First-principles data

According to mBJ, Li₅HF₄ [R3̄m] (+4.5% biaxial strain parallel to (0001), zero out-of-plane strain) has a CBM effective mass of 0.98 m_0.
According to HLE16, Mg₃BeS₂Se₂ [R3m] has a CBM effective mass of 0.33 m_0.